Formula	Space group	Case	Functional	Remark	Vacuum work function [eV]
LuCo2Ge2	I4/mmm	(100) surface, 3.9 Å film	hybrid DFT (HSE06)	-	4.42
CaP$_3$	-	(110) thin film, about 11 Å thick, with Sb for the outermost P	hybrid DFT (HSE06)	-	4.48
ZrTi$_2$Sn$_2$S$_{10}$	-	$\mathrm{Bi_{S}}$ (next to 3 Ti) in a sheet, 1 in 30	DFT-PBEsol	doubtful	5.39
ordered Hf$_{1.5}$Zr$_{0.5}$BiP	P3m1, No. 156	(11-20) facet, 3.8 Å film	DFT-PBEsol	-	4.49